DFT results

DFT-r2SCAN run on MgTaPtAu (P4/mmm), (2,2) superlattice finished: density of states within about 0.4 eV of the Fermi energy = 0.519 states/eV per atom
optB88-vdW run on Ti2CuAl2 (I4mm) finished: density of states within about 0.4 eV of the Fermi energy = 0.709 states/eV per atom
DFT-PBEsol run on Ta3W3Au2 (R-3), (2,2) superlattice finished: density of states within about 0.4 eV of the Fermi energy = 0.908 states/eV per atom, Voigt–Reuss–Hill shear modulus = 95.95 GPa, isotropic Young's modulus in the Voigt–Reuss–Hill (VRH) scheme = 254.9 GPa, Hill-averaged Poisson ratio = 0.329, polycrystalline longitudinal elastic wave velocity vl = 4.490 km s⁻¹, shear sound speed (polycrystalline) = 2.269 km s⁻¹
v2-sregTM run on ordered ZnSe0.5S0.5 (P4/mmm), (1,1) superlattice finished: density of states within about 0.4 eV of the Fermi energy = 0.275 states/eV per atom
DFT-PBEsol run on Pt4CoNi (P4/nmm), 2 + 2 superlattice finished: density of states within about 0.4 eV of the Fermi energy = 1.235 states/eV per atom, electron spin polarization in an energy window around EF = -34.64 %, max. atomic spin moment ms = 1.969 μ_B, orbital moment m_orb of the most strongly magnetic element = 0.052 μ_B, Voigt–Reuss–Hill shear modulus = 105.7 GPa, isotropic Young's modulus in the Voigt–Reuss–Hill (VRH) scheme = 279.6 GPa
DFT-r2SCAN run on MoAsP (Pca21), (2,2) superlattice finished: density of states within about 0.4 eV of the Fermi energy = 0.223 states/eV per atom
OFR2 run on Ta3Fe (Cmcm) finished: density of states within about 0.4 eV of the Fermi energy = 0.795 states/eV per atom
DFT (LDA) run on Ti2FeIr (Fm-3m) finished: density of states within about 0.4 eV of the Fermi energy = 0.744 states/eV per atom, electron spin polarization in an energy window around EF = 38.68 %, max. atomic spin moment ms = 0.976 μ_B
PBEsol+SOC run on Mo2Ni3Pt3 (R-3m), (1,1) superlattice finished: density of states within about 0.4 eV of the Fermi energy = 1.311 states/eV per atom, maximum absolute local orbital moment = 0.019 μ_B
DFT-PBEsol run on Ru3P2 (P-3m1) finished: density of states within about 0.4 eV of the Fermi energy = 0.600 states/eV per atom
rev-vdW-DF2 run on Zr2HfTiSi4 (P21), (2,2) superlattice finished: density of states within about 0.4 eV of the Fermi energy = 0.348 states/eV per atom
DFT-r2SCAN run on ZrTiGaC (Pm), (1,1) superlattice finished: density of states within about 0.4 eV of the Fermi energy = 0.403 states/eV per atom